DFT results

Q: What does HSE06 (relaxed in HSE06) + transition-state theory with r²SCAN prefactors give for a single H trapped at an O vacancy in amorphous In–Zn–O with an In:Zn cation ratio of 1:5 (mean over sites) (remark: a learned potential made the glass; not checked against measurements; in r2SCAN it would probably ionise first at some sites)?
A: The log₁₀ Γ (Γ in s⁻¹), minimum-barrier hop from metal-bonded H to hydroxyl, charge +1, T = 100 °C is -3.3, the log₁₀ Γ (Γ in s⁻¹), minimum-barrier hop from metal-bonded H to hydroxyl, charge +1, T = 250 °C is 1.4 and the log₁₀ Γ (Γ in s⁻¹), minimum-barrier hop from metal-bonded H to hydroxyl, charge +1, T = 400 °C is 4.1.

Q: What does HISS + transition-state theory with r²SCAN prefactors give for an interstitial H$_{2}$ molecule in a-GaZnO with Ga:Zn = 1:1 (mean over sites beside voids) (remark: a learned potential made the glass; not checked against measurements)?
A: The log₁₀(k/s⁻¹) of the lowest-barrier H$_{2}$ migration hop at 100 °C, q = 0 is 1.4, the log₁₀(k/s⁻¹) of the lowest-barrier H$_{2}$ migration hop at 250 °C, q = 0 is 4.4 and the log₁₀(k/s⁻¹) of the lowest-barrier H$_{2}$ migration hop at 400 °C, q = 0 is 6.1.

Q: What does HSE06 + transition-state theory with r²SCAN prefactors give for an O vacancy holding two H in amorphous In-Ga-Zn oxide (In:Ga:Zn = 10:1:1) (mean over sites) (remark: a learned potential made the glass; not checked against measurements; a larger cell would probably lower r2SCAN's barrier at most sites)?
A: The log10 k, k in s⁻¹, for the lowest-barrier conversion of two H on metals into H$_{2}$, charge state 0, 100 °C is -3.9, the log10 k, k in s⁻¹, for the lowest-barrier conversion of two H on metals into H$_{2}$, charge state 0, 250 °C is 1.0 and the log10 k, k in s⁻¹, for the lowest-barrier conversion of two H on metals into H$_{2}$, charge state 0, 400 °C is 3.8.

Q: What does DD-PBE0 + transition-state theory with r²SCAN prefactors give for oxygen vacancy in amorphous In–Zn–O (In:Zn = 1:1) (mean over sites) (remark: a learned potential made the glass; not checked against measurements)?
A: The log10 of the vacancy hop rate (s⁻¹), lowest-barrier hop, charge state +2, 100 °C is 4.7, the log10 of the vacancy hop rate (s⁻¹), lowest-barrier hop, charge state +2, 250 °C is 7.0 and the log10 of the vacancy hop rate (s⁻¹), lowest-barrier hop, charge state +2, 400 °C is 8.3.

Q: What does HSE06 + transition-state theory with r²SCAN prefactors give for an O vacancy holding two H in amorphous In-Ga-Zn oxide (In:Ga:Zn = 1:4:1) (mean over sites) (remark: a learned potential made the glass; not checked against measurements)?
A: The log10 k, k in s⁻¹, for the lowest-barrier conversion of two H on metals into H$_{2}$, charge state 0, 100 °C is -5.6, the log10 k, k in s⁻¹, for the lowest-barrier conversion of two H on metals into H$_{2}$, charge state 0, 250 °C is -0.2 and the log10 k, k in s⁻¹, for the lowest-barrier conversion of two H on metals into H$_{2}$, charge state 0, 400 °C is 2.9.

Q: What does DD-PBE0 + transition-state theory with r²SCAN prefactors give for H interstitial in amorphous In-Ga-O (In:Ga = 1:1) (mean over sites) (remark: a learned potential made the glass; not checked against measurements; in r2SCAN it would probably ionise first at some sites)?
A: The order of magnitude (log10) of the per-second rate of the lowest-barrier H hop among the metals at 100 °C, charge state -1 is 2.1, the order of magnitude (log10) of the per-second rate of the lowest-barrier H hop among the metals at 250 °C, charge state -1 is 5.2 and the order of magnitude (log10) of the per-second rate of the lowest-barrier H hop among the metals at 400 °C, charge state -1 is 7.0.

Task: estimate the HSE06 + transition-state theory with r²SCAN prefactors result for one H trapped in an O vacancy in amorphous In$_{2}$O$_{3}$ (mean over sites) (remark: a learned potential made the glass; not checked against measurements; in r2SCAN it would probably ionise first at some sites).
Answer: log₁₀ Γ (Γ in s⁻¹), minimum-barrier hop from metal-bonded H to hydroxyl, charge +1, T = 100 °C -2.3, log₁₀ Γ (Γ in s⁻¹), minimum-barrier hop from metal-bonded H to hydroxyl, charge +1, T = 250 °C 2.0 and log₁₀ Γ (Γ in s⁻¹), minimum-barrier hop from metal-bonded H to hydroxyl, charge +1, T = 400 °C 4.5

Task: estimate the HSE06 + transition-state theory with r²SCAN prefactors result for oxygen vacancy in amorphous In–Ga–Zn–O (In:Ga:Zn = 2:1:1) (mean over sites) (remark: a learned potential made the glass; not checked against measurements).
Answer: log10 of the vacancy hop rate (s⁻¹), lowest-barrier hop, charge state +2, 100 °C 4.5, log10 of the vacancy hop rate (s⁻¹), lowest-barrier hop, charge state +2, 250 °C 6.7 and log10 of the vacancy hop rate (s⁻¹), lowest-barrier hop, charge state +2, 400 °C 8.1

Task: estimate the DD-PBE0 + transition-state theory with r²SCAN prefactors result for an O vacancy in amorphous In-Ga-Zn oxide (In:Ga:Zn = 1:1:4) (mean over sites) (remark: a learned potential made the glass; not checked against measurements).
Answer: log10 of the vacancy hop rate (s⁻¹), lowest-barrier hop, charge state +2, 100 °C 4.5, log10 of the vacancy hop rate (s⁻¹), lowest-barrier hop, charge state +2, 250 °C 7.0 and log10 of the vacancy hop rate (s⁻¹), lowest-barrier hop, charge state +2, 400 °C 8.4

Task: estimate the HSE06 (relaxed in HSE06) + transition-state theory with r²SCAN prefactors result for interstitial H in amorphous In-Zn oxide (In:Zn = 1:3) (mean over sites) (remark: a learned potential made the glass; not checked against measurements; in r2SCAN it would probably ionise first at some sites; a larger cell would probably lower r2SCAN's barrier at some sites).
Answer: order of magnitude (log10) of the per-second rate of the lowest-barrier H hop among the metals at 100 °C, charge state -1 3.8, order of magnitude (log10) of the per-second rate of the lowest-barrier H hop among the metals at 250 °C, charge state -1 6.4 and order of magnitude (log10) of the per-second rate of the lowest-barrier H hop among the metals at 400 °C, charge state -1 7.8

Task: estimate the DD-PBE0 + transition-state theory with r²SCAN prefactors result for an interstitial H$_{2}$ molecule in a-InZnO with In:Zn = 5:1 (mean over sites beside voids) (remark: a learned potential made the glass; not checked against measurements).
Answer: log₁₀(k/s⁻¹) of the lowest-barrier H$_{2}$ migration hop at 100 °C, q = 0 0.4, log₁₀(k/s⁻¹) of the lowest-barrier H$_{2}$ migration hop at 250 °C, q = 0 3.8 and log₁₀(k/s⁻¹) of the lowest-barrier H$_{2}$ migration hop at 400 °C, q = 0 5.7

Q: What does HSE06 + transition-state theory with r²SCAN prefactors give for a pair of H atoms in an O vacancy of amorphous InGaZnO$_{4}$ (cooling rate 3 K/ps) (mean over sites) (remark: a learned potential made the glass; not checked against measurements; in r2SCAN it would probably ionise first at some sites)?
A: The log10 k, k in s⁻¹, for the lowest-barrier conversion of two H on metals into H$_{2}$, charge state 0, 100 °C is -2.6, the log10 k, k in s⁻¹, for the lowest-barrier conversion of two H on metals into H$_{2}$, charge state 0, 250 °C is 1.9 and the log10 k, k in s⁻¹, for the lowest-barrier conversion of two H on metals into H$_{2}$, charge state 0, 400 °C is 4.5.

Q: What does DD-PBE0 + transition-state theory with r²SCAN prefactors give for an interstitial H2 molecule in amorphous In-Ga-Zn oxide (In:Ga:Zn = 2:1:3) (mean over sites beside voids) (remark: a learned potential made the glass; not checked against measurements)?
A: The log₁₀(k/s⁻¹) of the lowest-barrier H$_{2}$ migration hop at 100 °C, q = 0 is -1.7, the log₁₀(k/s⁻¹) of the lowest-barrier H$_{2}$ migration hop at 250 °C, q = 0 is 2.3 and the log₁₀(k/s⁻¹) of the lowest-barrier H$_{2}$ migration hop at 400 °C, q = 0 is 4.6.

Task: estimate the HSE06 (relaxed in HSE06) + transition-state theory with r²SCAN prefactors result for H interstitial in amorphous Ga-Zn-O (Ga:Zn = 1:5) (mean over sites) (remark: a learned potential made the glass; not checked against measurements).
Answer: log10 proton-transfer rate constant (s⁻¹) at 100 °C, O–H···O → O···H–O, lowest-barrier hop, q = +1 3.6, log10 proton-transfer rate constant (s⁻¹) at 250 °C, O–H···O → O···H–O, lowest-barrier hop, q = +1 6.2 and log10 proton-transfer rate constant (s⁻¹) at 400 °C, O–H···O → O···H–O, lowest-barrier hop, q = +1 7.8

Q: What does HSE06 + transition-state theory with r²SCAN prefactors give for an O vacancy holding one H in amorphous In-Ga oxide (In:Ga = 3:1) (mean over sites) (remark: a learned potential made the glass; not checked against measurements; in r2SCAN it would probably ionise first at some sites)?
A: The order of magnitude (log10) of the per-second rate of the lowest-barrier H hop among the metals at 100 °C, charge state +1 is -8.6, the order of magnitude (log10) of the per-second rate of the lowest-barrier H hop among the metals at 250 °C, charge state +1 is -2.4 and the order of magnitude (log10) of the per-second rate of the lowest-barrier H hop among the metals at 400 °C, charge state +1 is 1.1.

Task: estimate the HSE06 (relaxed in HSE06) + transition-state theory with r²SCAN prefactors result for H_i defect in amorphous In-Ga-Zn oxide, cation ratio In:Ga:Zn = 4:2:3 (mean over sites) (remark: a learned potential made the glass; not checked against measurements; only 10 of 24 sites gave a value; a larger cell would probably lower r2SCAN's barrier at most sites).
Answer: log₁₀ Γ (Γ in s⁻¹), minimum-barrier hop from metal-bonded H to hydroxyl, charge -1, T = 100 °C -1.3, log₁₀ Γ (Γ in s⁻¹), minimum-barrier hop from metal-bonded H to hydroxyl, charge -1, T = 250 °C 2.8 and log₁₀ Γ (Γ in s⁻¹), minimum-barrier hop from metal-bonded H to hydroxyl, charge -1, T = 400 °C 5.2